With DD-PBE0 on HSE06 geometries, we obtain for a nearest-neighbor H_i–Mg_Ga pair in gallium arsenide (GaAs) (charge -1, spin 1/2, about Cs symmetry, nucleus: As with 1 H at 1.71 Å, 3 Ga at 2.45 to 2.57 Å and 1 Mg at 2.58 Å, 1.71 Å from the atom with the most spin) (remark: this charge is never the stable one; not fully relaxed; the isotropic part lacks core polarization) an isotropic ⁷⁵As hyperfine coupling a of 573 MHz and an axial ⁷⁵As hyperfine coupling b (A∥ = a + 2b) of 23.5 MHz.